First-principles data

Crystal; Symmetry; Case; Theory; Remark; Result
Ba3In4O9; R32, #155; -; r2SCAN+rVV10; -; formation energy from the elements -2.31 eV atom⁻¹
Sc3Ti5N8; R-3m, #166; -; r2SCAN meta-GGA; -; "relative spread of the superconducting gap over the Fermi surface (r2SCAN, with any SOC correction) 61 %; clean-limit London penetration depth (r2SCAN, with any spin-orbit correction) 47 nm; ξ_clean (r²SCAN, incl. spin-orbit coupling correction, if any) 134 nm; λ⟨ω²⟩ (r2SCAN, with any SOC correction) 1037 meV²; α²F-weighted log-average phonon energy from r2SCAN, including any correction for SOC 34.1 meV; defect-free depairing current density jdp 34.7 MA/cm²"
CdBeTe2; I-42d; -; r2SCAN+rVV10; -; bulk modulus 51 GPa
NiAlTeO6; Pc; -; r2SCANh; -; calculated E_gap 1.28 eV
TaAu3; I4/mmm, #139; -; r2SCAN meta-GGA; -; "modulus of rigidity (G) 53 GPa; elastic modulus 147 GPa"
SmPtSn; P-62m, #189; -; r2SCAN meta-GGA; 4f moments left out; magnetic moment 0.00 Bohr magnetons per atom
La6IrO12; R-3, #148; temperature: 300, mass of: La, mass: 45.0; Boltzmann equation in r2SCAN, with La's mass set to 45; without scattering by spins; "κl,avg (300 K, BTE, r2SCAN, mass of one element modified) 4.29 W m⁻¹ K⁻¹; largest principal value of the r2SCAN BTE lattice thermal conductivity tensor at 300 K with the mass of one element artificially altered 4.84 W m⁻¹ K⁻¹; smallest principal component of the lattice thermal conductivity tensor at 300 K from the Boltzmann transport equation with r²SCAN and a modified mass for one element 4.02 W m⁻¹ K⁻¹; ratio of κph along the most conductive direction to that along the least conductive at 300 K with one element assigned a different mass (Boltzmann transport, r²SCAN meta-GGA) 1.21; mean phonon thermal conductivity of the isotopically pure crystal at 300 K from the Boltzmann transport equation in r2SCAN, with the mass of one element altered 4.30 W m⁻¹ K⁻¹; r2SCAN phonon thermal conductivity in the a direction at 300 K from Boltzmann transport theory with one element's mass artificially altered 4.02 W m⁻¹ K⁻¹"
MnTaO4; P-1, #2; -; time-dependent r2SCAN; -; energy loss at the strongest EEL peak by time-dependent density functional theory 25.8 eV
CaGeTe2; Pm, #6; -; HSE06 hybrid DFT; -; "electronic contribution to the dielectric constant 11.45; lowest optical phonon frequency at Γ 49 cm⁻¹; top of the phonon spectrum at Γ with the LO–TO correction applied 204 cm⁻¹"
Zr2CAs; P63/mmc, #194; -; DFT (PBEsol); -; average volume per atom 16.0 Å^3/atom
MgSnSb2; I-42d, #122; -; r2SCAN meta-GGA; -; r2SCAN-calculated ε_inf 11.88
Tl3TaO4; P63/m; -; r2SCANh; -; "calculated min. direct gap 2.84 eV; calculated E_gap with SO coupling 2.68 eV; calculated density 7.24 g/cc; energy relative to the most stable decomposition products 4 meV per atom"